Relaxed structures from a DFT study of TaCl5 adsorbed on bare Pt(111)

They can include metastable forms and reference structures, such as a clean host or a free molecule. Learned potentials proposed many of the starting structures, and made any amorphous part.

A slab (Cl5Pt64Ta), relaxed in rev-vdW-DF2 with the first 32 atoms held:
70
Lattice="11.1835 0 0 -5.5917 9.6852 0 0 0 28.2044" pbc="T T F"
Pt 0 1.615 5.037
Pt 2.796 1.615 5.037
Pt 5.591 1.615 5.037
Pt 8.388 1.615 5.037
Pt -1.398 4.035 5.037
Pt 1.398 4.035 5.037
Pt 4.193 4.035 5.037
Pt 6.99 4.035 5.037
Pt -2.796 6.457 5.037
Pt 0 6.457 5.037
Pt 2.796 6.457 5.037
Pt 5.592 6.457 5.037
Pt -4.193 8.878 5.037
Pt -1.398 8.878 5.037
Pt 1.398 8.878 5.037
Pt 4.193 8.878 5.037
Pt 1.398 0.807 7.319
Pt 4.193 0.807 7.319
Pt 6.99 0.807 7.319
Pt 9.786 0.807 7.319
Pt 0 3.228 7.319
Pt 2.796 3.228 7.319
Pt 5.592 3.228 7.319
Pt 8.388 3.228 7.319
Pt -1.398 5.65 7.319
Pt 1.398 5.65 7.319
Pt 4.193 5.65 7.319
Pt 6.99 5.65 7.319
Pt -2.796 8.07 7.319
Pt 0 8.07 7.319
Pt 2.796 8.07 7.319
Pt 5.592 8.07 7.319
Pt 1.398 2.415 9.545
Pt 5.598 0.003 9.575
Pt 8.381 0.003 9.575
Pt -1.39 2.429 9.56
Pt 4.186 2.429 9.56
Pt 6.99 2.435 9.555
Pt -2.795 4.861 9.565
Pt -0.003 4.869 9.581
Pt 2.798 4.869 9.582
Pt 5.591 4.861 9.565
Pt -4.194 7.28 9.565
Pt -1.372 7.28 9.634
Pt 4.167 7.28 9.634
Pt -2.773 9.672 9.61
Pt 5.568 9.672 9.61
Pt 1.398 7.252 9.659
Pt 5.601 1.681 11.845
Pt 8.378 1.681 11.845
Pt -1.421 4.04 11.846
Pt 1.398 4.008 11.826
Pt 4.216 4.04 11.847
Pt 0.013 1.662 11.872
Pt 2.783 1.662 11.872
Pt 6.99 4.067 11.869
Pt -2.825 6.476 11.861
Pt 5.62 6.476 11.861
Pt -4.194 8.902 11.883
Pt 1.398 8.956 11.898
Pt -0.02 6.45 12.015
Pt 2.815 6.45 12.015
Pt -1.416 8.964 11.959
Pt 4.211 8.964 11.959
Ta 1.397 7.75 14.146
Cl -0.775 9.058 14.29
Cl 3.57 9.057 14.29
Cl -0.195 5.925 14.446
Cl 2.989 5.924 14.446
Cl 1.397 8.295 16.413

A slab (Cl5Pt64Ta), relaxed in vdW-DF2 with the first 32 atoms held:
70
Lattice="11.6431 0 0 -5.8215 10.0832 0 0 0 29.3636" pbc="T T F"
Pt 0 1.681 5.243
Pt 2.911 1.681 5.243
Pt 5.821 1.681 5.243
Pt 8.732 1.681 5.243
Pt -1.456 4.201 5.243
Pt 1.456 4.201 5.243
Pt 4.366 4.201 5.243
Pt 7.277 4.201 5.243
Pt -2.911 6.722 5.243
Pt 0 6.722 5.243
Pt 2.911 6.722 5.243
Pt 5.821 6.722 5.243
Pt -4.366 9.243 5.243
Pt -1.456 9.243 5.243
Pt 1.456 9.243 5.243
Pt 4.366 9.243 5.243
Pt 1.456 0.84 7.62
Pt 4.366 0.84 7.62
Pt 7.277 0.84 7.62
Pt 10.188 0.84 7.62
Pt 0 3.361 7.62
Pt 2.911 3.361 7.62
Pt 5.821 3.361 7.62
Pt 8.732 3.361 7.62
Pt -1.456 5.882 7.62
Pt 1.456 5.882 7.62
Pt 4.366 5.882 7.62
Pt 7.277 5.882 7.62
Pt -2.911 8.402 7.62
Pt 0 8.402 7.62
Pt 2.911 8.402 7.62
Pt 5.821 8.402 7.62
Pt 1.455 2.551 9.928
Pt 7.277 2.591 9.939
Pt 2.961 0.034 10.027
Pt 11.593 0.034 10.027
Pt 5.844 0.054 9.982
Pt 8.71 0.054 9.982
Pt -1.446 2.583 9.95
Pt 4.357 2.583 9.951
Pt -2.908 5.125 9.951
Pt -0.001 5.128 9.965
Pt 2.912 5.128 9.965
Pt 5.819 5.125 9.951
Pt -4.366 7.644 9.951
Pt -1.415 7.637 10.031
Pt 4.326 7.637 10.032
Pt 1.455 7.613 10.073
Pt 5.841 1.909 12.334
Pt 8.713 1.909 12.334
Pt 1.455 4.317 12.309
Pt -1.484 4.368 12.336
Pt 4.395 4.368 12.336
Pt 0.019 1.906 12.377
Pt 2.891 1.906 12.377
Pt 7.277 4.385 12.361
Pt -2.941 6.894 12.35
Pt 5.852 6.894 12.351
Pt -4.366 9.422 12.382
Pt -0.014 6.865 12.511
Pt 2.925 6.865 12.511
Pt 1.455 9.438 12.465
Pt -1.5 9.528 12.472
Pt 4.411 9.528 12.472
Ta 1.456 8.203 14.783
Cl -0.774 9.584 14.893
Cl 3.685 9.585 14.893
Cl -0.168 6.378 15.135
Cl 3.08 6.379 15.135
Cl 1.456 8.84 17.062
